{"compound": "La2Hf2O7", "space_group": "Cmc21, #36", "system": "hole-type charge carriers", "method": "r²SCAN with spin–orbit coupling", "remark": "The holes are so heavy that they may hop rather than move in bands, which the calculation assumes", "thermoelectric power at 600 K and a carrier density of 1e+18 cm⁻³ [μV K⁻¹]": 799, "thermoelectric power at 600 K and a carrier density of 1e+19 cm⁻³ [μV K⁻¹]": 600, "thermoelectric power at 600 K and a carrier density of 1e+20 cm⁻³ [μV K⁻¹]": 403, "thermoelectric power at 600 K and a carrier density of 1e+21 cm⁻³ [μV K⁻¹]": 210}
{"compound": "Sr3Ca3SnS8", "space_group": "R-3m", "system": "electrons", "method": "r²SCAN with spin–orbit coupling", "thermoelectric power at 600 K and a carrier density of 1e+18 cm⁻³ [μV K⁻¹]": -463, "thermoelectric power at 600 K and a carrier density of 1e+19 cm⁻³ [μV K⁻¹]": -269, "thermoelectric power at 600 K and a carrier density of 1e+20 cm⁻³ [μV K⁻¹]": -106}